Calculated properties

Al2Mn3B2 [Cmmm, no. 65]
functional: r2SCAN meta-GGA
E_surf for the lowest-energy termination of the most easily formed face: 1.45 J/m²
top-view Al coverage of the most stable facet: 91 %

KB3SeO7(010) slab [P2_1/c, no. 14]
functional: r2SCAN meta-GGA
surface energy γ: 0.21 J/m²